Q: What does r2SCAN give for interstitial H near the interface of amorphous Al2O3 on amorphous InGaZnO4 (5.2 Å into the amorphous Al2O3 from interface 2, bonded to 1 O at charge +1, bonded to 1 Al at charge -1) (remark: one site in one model; a metastable level in HSE06; the same calculation in HSE06 missed its lab check)?
A: The 0/-1 trap level above the valence band edge of amorphous InGaZnO4 is 1.18 eV.

Q: What does HISS give for an O vacancy near the interface of amorphous SiO2 on amorphous InGaZnO4 (model 2) (3.4 Å into the amorphous InGaZnO4 from interface 2, at a site bonded to 1 Ga + 1 In + 1 Zn) (remark: one site in one model; the glass itself may hold the carrier; includes a wider rearrangement of the stack; a lower structure may be missing; the same calculation in HSE06 missed its lab check)?
A: The +2/0 trap level above the valence band edge of amorphous InGaZnO4 is 2.86 eV.